1. AgMgInF6 (P4_2nm, No. 102), vacancy on the F sublattice (VF), site 4c at 0.17 0.17 0.5, in the growth that favours it most: r²SCAN with HSE06 band edges (remark: further charges may be stable) formation energy (charge +1, Fermi level at VBM) 0.12 eV, formation energy (charge 0, Fermi level at VBM) 2.44 eV, formation energy (charge -1, Fermi level at VBM) 4.71 eV